First-principles data

Within HSE06, La on the Ba site in AlPtCaBa in #160 (site fraction 1/7) is found to have a substitution energy of -0.29 eV.

The (10-11) surface of W6Ni7 in R-3m (8.0 Å film) was studied in r2SCAN, where its density of states N(E) averaged over approximately E_F ± 0.2 eV equals 1.034 states/eV per atom.

Within CAM-B3LYP, Li4CaAsP in #10 (remark: doubtful: it includes the strain energy of another functional's geometry) is found to have a mixing enthalpy with respect to R-3m CaLi4P2 and R-3m CaLi4As2 of 2.487 meV per atom.

Within r2SCAN, the (101) surface of Y5Ir4Ni in P4/mmm (9.8 Å film) is found to have a density of states N(E) averaged over approximately E_F ± 0.2 eV of 0.585 states/eV per atom.